Simulation summary

PdNi(11$\bar{2}$0) slab (R$\bar{3}$m), 6.7 Å thin film; PBEsol; work function: 4.62 eV
CoAg$_{2}$Sn$_{2}$(11$\bar{2}$0) slab (P$\bar{6}$m2), 8.8 Å thin film; PBE; work function: 4.41 eV
PdAsSe(110) slab (P2$_{1}$3), 8.6 Å thin film; r²SCAN+rVV10; work function: 5.21 eV
MoSeTe (Pmn21), sheet, 1 layer; r2SCAN; work function: 4.43 eV
BeFeNiSi(110) slab (F$\bar{4}$3m), 5.7 Å thin film; PBE (remark: doubtful); work function: 4.89 eV
Li, (110) film, about 11 Å thick; r2SCAN; work function: 2.91 eV
fluorite-type Al$_{2}$Cu(111) slab, 16.5 Å thin film; PBEsol; work function: 4.39 eV
VW2Si6 (C2/m), (010) surface, 4.5 Å film; PBEsol; work function: 4.56 eV
Ti$_{3}$MoN$_{2}$(100) slab (Imm2), 8.3 Å thin film; PBEsol; work function: 3.47 eV
TiCrC$_{2}$(11$\bar{2}$0) slab (R$\bar{3}$m), 4.4 Å thin film; PBE (remark: doubtful); work function: 4.16 eV
NbSi$_{2}$, (0001) film, about 9 Å thick, with vanadium in place of the outermost niobium; PBEsol; work function: 4.19 eV
C, sheet, with +1.5% equibiaxial strain applied in the sheet plane; r2SCAN (remark: doubtful); work function: 4.42 eV
Ta (Im-3m), (001) surface, 13.1 Å film; PBEsol; work function: 3.93 eV [expt.: work function = 4.15 eV (single crystal, (001) face)]
PtGe$_{2}$(100) slab (Pnnm), 11.5 Å thin film; rSCAN; work function: 4.91 eV
O3-LiMoO$_{2}$(11$\bar{2}$0) slab, 8.3 Å thin film; PBEsol; work function: 3.29 eV
SrLaPd$_{4}$As$_{4}$(010) slab (C2/m), 8.6 Å thin film; PBE; work function: 3.63 eV
ordered W$_{0.5}$Mo$_{0.5}$, (001) film, ~10 Å slab cut parallel to {211} of the cubic parent structure, with Ge occupying the outermost W sites; PBEsol; work function: 4.56 eV
BaCu2As2, (101) film, about 8 Å thick (on the ordered crystal's own axes), with Bi for the outermost As; r2SCAN; work function: 4.62 eV
rutile VO$_{2}$(001) slab (P4$_{2}$/mnm), 7.1 Å thin film; PBE; work function: 4.83 eV [expt.: VO2 (P21/c): work function = 4.81 eV]
AgAl (R-3m), (0001) surface, 9.0 Å film; PBEsol; work function: 4.70 eV
Ti$_{2}$AlC MAX phase(11$\bar{2}$0) slab (P6$_{3}$/mmc), 4.6 Å thin film; PBEsol; work function: 3.78 eV
TaNb2C3 (P-3m1), (10-10) surface, 5.4 Å film; PBE; work function: 4.06 eV
Pb$_{3}$Si$_{2}$C$_{3}$ (P3m1), sheet, 2 layers thick; r2SCAN (remark: doubtful); work function: 4.03 eV
FeAl(110) slab (Pm$\bar{3}$m), 6.1 Å thin film; PBE; work function: 4.71 eV